wurtzite gallium mononitride (space group P63mc), Al_Ga-Zn_Ga associate, charge 0, spin 1/2, about C1 symmetry, nucleus: N with 3 Ga at 1.95 Å and 1 Zn at 2.24 Å, with the most spin | DD-PBE0 on HSE06 geometries | a_iso(¹⁴N) 19.0 MHz | dipolar hyperfine coupling T of ¹⁴N (A∥ = A_iso + 2T) 25.0 MHz | ¹⁴N nuclear quadrupole coupling constant 3.32 MHz | N↑ − N↓ in the atom's Voronoi cell 0.518 electrons
hydroxylated wz-ZnO(0001) (5.6 μ-OH nm⁻²), Cl atom (bonded to 2 Zn of the surface) of reacted TaCl5 (split into Cl4Ta (on O and Zn) and Cl (on Zn)), coverage 0.92 per nm² | HSE06 ΔSCF on r2SCAN+rVV10 geometries (remark: its lab check passed, but had no case like this; the slab has an unscreened polarization field; the slab's own field lowers the top's lines by roughly 0.2 eV against the substrate's; other products may be lower) | Cl 2p3/2 binding energy (referenced to the vacuum level of the adsorbate-free surface, calibrated to one measured line) 201.41 eV
ordered Hf0.5Zr0.5O2 (space group Pc), N_O-Sr_Hf associate, polar orthorhombic phase, Hf and Zr in alternate (001) planes, charge +2, spin 1/2, on the O site with 2 Hf and 1 Zr at a mean 2.11 Å, about C1 symmetry, nucleus: Sr with 7 O at 2.26 to 2.79 Å and 1 N at 2.53 Å, part of the defect, 2.53 Å from the atom with the most spin | HSE (remark: the isotropic part lacks core polarization) | ⁸⁷Sr Fermi contact constant a 1.80 MHz | ⁸⁷Sr anisotropic hyperfine coupling b (A∥ = a + 2b) -0.57 MHz
am-Ga2O3, O atom (of a hydroxyl; neighbours Ga at 1.88 Å (which has 4 O), Ga at 1.92 Å (4 O); H at 0.976 Å; 0.98 Å from the defect) at an O vacancy holding two H (charge +2; as one H on metal and a hydroxyl; the missing O was bonded to 3 Ga; nearest metals Ga at 1.8 Å, Ga at 1.9 Å, Ga at 2.3 Å, Ga at 3.0 Å and Ga at 3.7 Å) | LAK ΔSCF on r2SCAN geometries (remark: a learned potential made the glass; without the cell's charged background, about 0.2 eV higher per unit of positive charge) | XPS chemical shift ΔEb of the O 1s level relative to its mean in the defect-free film 2.17 eV
first transition state in the aqueous cleavage of the Ge-O bond of Ge(GeH3)3-OGeH3 (a cluster model of germanium's native oxide) by HF with H3O⁺, 3 further explicit waters, etchant at 1 mol/L, its parts already together, associative path; at this point: Ge-F forms and H transfer | ωB97M-V/SMD//B3LYP-D4 | Wiberg bond order between the central Ge and the leaving O 0.40 | IAO net charge q(Ge) of the central atom 0.40 e | IAO charge on the leaving O -0.79 e | WBI(Ge–F, forming) 0.22
gaseous Ru(CO)(NH3), name: ammine(carbonyl)ruthenium | G0W0@ωB97X-D3(BJ)//ωB97X-D3(BJ) (remark: not checked against measurements) | ionization energy of occupied level 7, counted from the highest, degenerate levels grouped 12.6 eV | ionization energy of occupied level 8, counted from the highest, degenerate levels grouped 13.7 eV | ionization energy of occupied level 9, counted from the highest, degenerate levels grouped 14.3 eV | ionization energy of occupied level 10, counted from the highest, degenerate levels grouped 17.1 eV | ionization energy of occupied level 11, counted from the highest, degenerate levels grouped 18.3 eV | ionization energy of occupied level 12, counted from the highest, degenerate levels grouped 29.4 eV
gas-phase abstraction Ru(C6H6)(chd) + Br → Ru(cyclo[CH2CHCHCHCHCH])(C6H6) + HBr, chd: 1,3-cyclohexadiene | transition-state theory with Eckart tunneling on PBE0-D3(BJ)//ωB97X-D3(BJ) (remark: not checked against measurements; overstated, as the saddle lies below the reactants; the pair may be trapped as a complex) | common logarithm of the high-pressure limiting rate coefficient in cm³ molecule⁻¹ s⁻¹ at 100 °C -9.5 | common logarithm of the high-pressure limiting rate coefficient in cm³ molecule⁻¹ s⁻¹ at 200 °C -9.5 | common logarithm of the high-pressure limiting rate coefficient in cm³ molecule⁻¹ s⁻¹ at 300 °C -9.5 | common logarithm of the high-pressure limiting rate coefficient in cm³ molecule⁻¹ s⁻¹ at 400 °C -9.6
the reaction Hf(cyclo[CCHCHCHCH])(CH3)2(Cp)* → Hf(CH3)2(Cp)* + cyclo[CCHCHCHCH]* on Si-terminated HfSi(210) (axes b < c < a) | rev-vdW-DF2 (remark: this method puts whole depositions too far uphill; an adsorbate's ring lies on the surface, and has nearly left its metal) | reaction energy E_rxn, non-interacting separate adsorbates -0.68 eV
low-cristobalite SiO2(101) with 4.9 Si–CH3 per square nanometre, etch step (*O)3Si(CH3) + HCl(g) → (*O)2SiCl(CH3) + *OH (HCl breaking the Si-O back bond), 1.63 nm² cell | r2SCAN+rVV10 | position of the slab's highest filled level prior to reaction, with the vacuum level set to zero -7.32 eV | slab conduction band minimum (CBM) including surface states, relative to vacuum, before reaction -0.64 eV | change in outward dipole moment per cell from the initial surface to the transition state -0.31 e Å
V_O defect in amorphous In-Sn-Zn oxide, In/Sn/Zn = 1/1/1 | HSE06 (relaxed in HSE06) (remark: a learned potential made the glass; not checked against measurements) | σ over sites of the lowest single-hop barrier for vacancy migration, charge +2 0.32 eV
amorphous In-Zn oxide (In:Zn = 1:2), In atom (with a share of the trapped electrons; neighbours O at 2.06, 2.09 and 2.31 Å; nearest metal Zn at 2.56 Å; 3.11 Å from the defect) at interstitial H (charge -1; as a hydroxyl; nearest metals Zn at 2.5 Å, Zn at 2.7 Å, In at 2.8 Å, Zn at 2.8 Å and In at 3.1 Å) | HSE06 on r2SCAN geometries (remark: such values missed their lab check, which had only other elements; a learned potential made the glass; it may ionize in a larger cell; metals trap two of the electrons, and in HSE06 such forms are almost never as stable as charge +1; includes a lasting rearrangement of the glass) | ¹¹⁵In nuclear quadrupole coupling constant (C_Q) -448 MHz | quadrupolar asymmetry parameter ηQ 0.64
gaseous Al2(NHtBu)2(NMe2)4 in the saturated vapor over solid Al2(NHtBu)2(NMe2)4, molecular crystal, space group P21/c, 2 formula units per primitive cell | r2SCAN+rVV10//rev-vdW-DF2 (remark: the same calculation in rev-vdW-DF2 missed its lab check on differences between like compounds; melting and decomposition are ignored) | mol. frac. at temp. where VP is 1 Torr 1